Computed values

tetragonal CoIrP (space group P4/nmm) was studied in r2SCAN meta-GGA, where its mass density equals 12.18 g/cm³, its energy above the convex hull of competing phases equals 66 meV atom⁻¹, its cohesive energy per atom equals 5.49 eV atom⁻¹ and its electronic density of states at the Fermi level N(EF) equals 0.40 per eV per atom.
Within r2SCAN meta-GGA, Cs2Ge2O3 (space group Pnma) is found to have a mass density of 4.61 g/cm³, an energy above the convex hull of competing phases of 29 meV atom⁻¹ and a cohesive energy per atom of 4.11 eV atom⁻¹.
rhombohedral LaCdI (space group R-3m) was studied in r2SCAN+rVV10, where its mass density equals 5.79 g/cm³, its cohesive energy per atom equals 3.30 eV atom⁻¹ and its electronic density of states at the Fermi level N(EF) equals 0.554 per eV per atom.
Within r2SCAN+rVV10, cubic Pb2ScSbO6 (space group Fm-3m) is found to have a mass density of 8.52 g/cm³, an energy above the convex hull of competing phases of 22 meV atom⁻¹ and a cohesive energy per atom of 5.14 eV atom⁻¹.
Within r2SCAN meta-GGA, rhombohedral Ba2AcNbO6 (space group R-3) is found to have a mass density of 6.83 g/cm³, an energy above the convex hull of competing phases of 14 meV atom⁻¹ and a cohesive energy per atom of 6.34 eV atom⁻¹.
Within r2SCAN meta-GGA, AcHfN2 (space group R-3m) is found to have a mass density of 11.83 g/cm³, an energy above the convex hull of competing phases of 52 meV atom⁻¹, a cohesive energy per atom of 6.42 eV atom⁻¹ and an electronic density of states at the Fermi level N(EF) of 0.26 per eV per atom.
Within r2SCAN meta-GGA, trigonal BiCdSbO6 (space group P312) is found to have a mass density of 7.38 g/cm³, an energy above the convex hull of competing phases of 69 meV atom⁻¹ and a cohesive energy per atom of 3.79 eV atom⁻¹.
Within r2SCAN+rVV10, cubic Pt3In3Ga4 (space group Im-3m) (spin polarization neglected) is found to have a mass density of 10.77 g/cm³, a cohesive energy per atom of 4.38 eV atom⁻¹ and an electronic density of states at the Fermi level N(EF) of 0.22 per eV per atom.
trigonal CaEu2Pt2 (space group P-3m1) was studied in GGA-PBE, where its mass density equals 8.06 g/cm³, its energy above the convex hull of competing phases equals 189 meV atom⁻¹, its cohesive energy per atom equals 4.07 eV atom⁻¹ and its electronic density of states at the Fermi level N(EF) equals 1.08 per eV per atom.
Within r2SCAN+rVV10, tetragonal LiReO2F4 (space group P-421m) is found to have a mass density of 5.28 g/cm³, an energy above the convex hull of competing phases of -32 meV atom⁻¹ and a cohesive energy per atom of 4.76 eV atom⁻¹.
Within r2SCAN meta-GGA, Y3Ni8 (space group P-4m2) is found to have a mass density of 7.16 g/cm³, an energy above the convex hull of competing phases of 101 meV atom⁻¹, a cohesive energy per atom of 4.76 eV atom⁻¹ and an electronic density of states at the Fermi level N(EF) of 0.99 per eV per atom.
tetragonal NiCuAl2 (space group P4/mmm) was studied in r2SCAN meta-GGA, where its mass density equals 5.96 g/cm³, its energy above the convex hull of competing phases equals 19 meV atom⁻¹, its cohesive energy per atom equals 4.40 eV atom⁻¹ and its electronic density of states at the Fermi level N(EF) equals 0.22 per eV per atom.
RbMgP (space group P4/nmm) was studied in r2SCAN+rVV10, where its mass density equals 2.97 g/cm³ and its cohesive energy per atom equals 2.86 eV atom⁻¹.
cubic NpAl3 (space group Pm-3m) was studied in r2SCAN meta-GGA, where its mass density equals 6.80 g/cm³, its energy above the convex hull of competing phases equals 30 meV atom⁻¹, its cohesive energy per atom equals 4.13 eV atom⁻¹ and its electronic density of states at the Fermi level N(EF) equals 0.48 per eV per atom. As measured, it has a density of 6.817 g/cm³ (X-ray density).
Within r2SCAN meta-GGA, orthorhombic CeNiGa2 (space group Cmcm) is found to have a mass density of 7.43 g/cm³, an energy above the convex hull of competing phases of 6 meV atom⁻¹, a cohesive energy per atom of 4.21 eV atom⁻¹ and an electronic density of states at the Fermi level N(EF) of 1.03 per eV per atom.
Within r2SCAN meta-GGA, rhombohedral KZr2S2 (space group R-3m) (spin polarization neglected) is found to have a mass density of 4.10 g/cm³, a cohesive energy per atom of 4.98 eV atom⁻¹ and an electronic density of states at the Fermi level N(EF) of 0.756 per eV per atom.
tetragonal Rb5H4Cl (space group P4/m) was studied in r2SCAN+rVV10, where its mass density equals 3.22 g/cm³, its energy above the convex hull of competing phases equals 32 meV atom⁻¹ and its cohesive energy per atom equals 2.13 eV atom⁻¹.
tetragonal Cs2SrF4 (space group I4/mmm) was studied in r2SCAN+rVV10, where its mass density equals 4.36 g/cm³ and its cohesive energy per atom equals 4.48 eV atom⁻¹.
Within r2SCAN+rVV10, monoclinic Th2H(NH2)N2 (space group Cm) is found to have a mass density of 8.30 g/cm³ and a cohesive energy per atom of 5.47 eV atom⁻¹.
rhombohedral Th3N3H2 (space group R3m) was studied in r2SCAN+rVV10, where its mass density equals 9.87 g/cm³, its cohesive energy per atom equals 6.26 eV atom⁻¹ and its electronic density of states at the Fermi level N(EF) equals 0.24 per eV per atom.
Within r2SCAN meta-GGA, TbNiGe (space group Pnma) is found to have a mass density of 9.09 g/cm³, an energy above the convex hull of competing phases of -34 meV atom⁻¹ and an electronic density of states at the Fermi level N(EF) of 0.59 per eV per atom.
trigonal YCu3As2 (space group P-3m1) was studied in r2SCAN meta-GGA, where its mass density equals 7.33 g/cm³, its energy above the convex hull of competing phases equals 65 meV atom⁻¹, its cohesive energy per atom equals 4.15 eV atom⁻¹ and its electronic density of states at the Fermi level N(EF) equals 0.04 per eV per atom.
CsSn2BrCl4 (space group I4/mcm) was studied in r2SCAN+rVV10, where its mass density equals 3.89 g/cm³, its energy above the convex hull of competing phases equals 10 meV atom⁻¹ and its cohesive energy per atom equals 3.27 eV atom⁻¹.
4H-SnS2 (space group P63mc) was studied in r2SCAN+rVV10, where its mass density equals 4.38 g/cm³, its energy above the convex hull of competing phases equals -86 meV atom⁻¹ and its cohesive energy per atom equals 3.73 eV atom⁻¹. Experiment gives SnS2 (P-3m1) a cohesive energy of 3.49 eV per atom (heats of formation). Experiment gives SnS2 (hexagonal, P-3m1) a density of 4.5 g/cm³.